DFT results

At the RPBE ΔSCF on r2SCAN+rVV10 geometries level, a surface Ru atom (bonded to 9 Ru, and to Cl of the adsorbate; 1.2 Å below the adsorbate-free surface's top heavy atom; one of 3 alike) beside the adsorbed product of the step Si2Cl6 → SiCl3* + SiCl3* (SiCl3 = trichlorosilyl) on Ru(0001) surface with a 1/4 ML p(2×2) oxygen adlayer in hcp hollow sites (areal coverage of 0.99 per square nanometer) (remark: its lab check passed, but had no case like this; the product may have lower forms) shows a core-level Ru 3d5/2 binding energy (from the Fermi level, calibrated to one measured line) of 279.67 eV and a core-level Ru 3d5/2 binding-energy shift (relative to the substrate's own line) of -0.32 eV.